crystal	symmetry	case	method	remark	result
adsorbate-free Si(001)-(2×1)	-	reaction PH2C(CH3)3(g) → PHC(CH3)3* + H* (dissociative adsorption) at the two atoms of one dimer (bare Si and bare Si), slab model with a 2.36 nm² lateral cell	HSE06-D3(BJ)//r2SCAN+rVV10	r2SCAN+rVV10 missed its lab check on barriers	E_a from the adsorbed state 0.89 eV; apparent barrier referenced to separated reactants -1.10 eV; reverse barrier 1.50 eV
amorphous SiO2 with 4.1 OH per nm²	-	tetrakis(tert-butoxo)hafnium adsorbed on a full inhibitor layer of trimethoxy(propyl)silane (bound by Si(nPr)(OMe)3 + H* → SiC5H13O2* + CH4O; 2.8 per nm²), 1.45 nm² cell	rev-vdW-DF2//r2SCAN+rVV10	not checked against measurements; one patch of a glass that a learned potential made; the slab has a lower form	adsorption energy for molecular (undissociated) adsorption, negative if favourable -0.79 eV
reaction Ru(Me-amd)2* + O* → Ru(CH3NC(CH3)NCH2)(Me-amd)* + OH* on Ru(0001)	-	Me-amd: N,N'-dimethylacetamidinate	harmonic transition-state theory on rev-vdW-DF2	this method missed its lab check on barriers	log10(k_f/s⁻¹) at 200 °C, per site at unit coverages -1.5; log10(k_f/s⁻¹) at 300 °C, per site at unit coverages 1.0; log10(k_f/s⁻¹) at 400 °C, per site at unit coverages 2.8; log₁₀(k_−1/s⁻¹), reverse step, per site with θ = 1 for each reacting adsorbate, T = 300 °C 3.0
InGaZnO4 in a low-density amorphous state at 5.24 g/cm³	-	O atom (bonded to 1 In, 1 Ga and 1 Zn; 3.72 Å from the defect) at interstitial H (charge -1; as H on metal; nearest metals Zn at 1.7 Å, Zn at 1.8 Å, Ga at 3.3 Å, In at 3.5 Å and In at 3.6 Å)	HSE06 on r2SCAN geometries	such values missed their lab check; a learned potential made the glass; usually not the lowest form at this charge; includes a lasting rearrangement of the glass	¹⁷O quadrupole coupling C_Q (eQV_zz/h) 4.51 MHz
elementary step C2H5* + * → C2H4* + H* on Mo(321)	-	-	RPBE//rev-vdW-DF2	not checked against measurements	ΔE_rxn (species adsorbed separately) 0.02 eV
H2 adsorbate on the clean (111) surface of copper	-	1.14 intact molecules per nm²	vdW-DF2	the same calculation in r2SCAN+rVV10 missed its lab check; at best metastable, as a reacted form is lower in r2SCAN+rVV10	E_ad (negative values indicate attraction to the surface) -0.05 eV
a free-standing (101) film of 3 cation layers cut from tetragonal (P42/nmc) HfO2	-	indexed on a 3.6 × 3.6 × 5.2 Å cell, in-plane lattice relaxed, with areas as cut, bare	r2SCAN+rVV10	not checked against measurements; the film left that phase as it relaxed, and what it became depends on the search	lower principal in-plane strain from the bulk's lattice (positive if tensile) -5.20 %; higher principal in-plane strain from the bulk's lattice (positive if tensile) -3.82 %; energy gained by relaxing the in-plane lattice 136.5 meV per cation
H at the Σ5 (001) twist GB in fcc Ir	-	solute concentration at the boundary of 1 atom/0.74 nm²	r²SCAN	this method missed its lab check	impurity segregation energy at the preferred site with respect to an interstitial position in bulk Ir (negative = exothermic) -0.73 eV
β-Si3N4	P63/m	Sb on Si's site, net spin 1 μB at charge 0 and 0 μB at charge -1, in a metastable form at charge 0	r²SCAN	it has rearranged away from the named sites; one charge is never the lowest (negative U)	configuration coordinate displacement ΔQ for the 0/-1 transition 1.08 amu^½ Å; ΔR_max between charge states 0 and -1 0.10 Å
amorphous Al2O3 with 7.2 F per nm²	-	reaction Al(py)2* + 3 F* → Al vacancy + AlF3(py)2(g) (py = pyridine) at a top Al atom (originally bonded to 2 O and 2 F), 1.11 nm² cell	RPBE//r2SCAN+rVV10	not checked against measurements; a state may be metastable; crowded by its periodic images; one patch of a glass that a learned potential made; the surface is metastable, as it has a lower form	desorption energy of the etching product 0.57 eV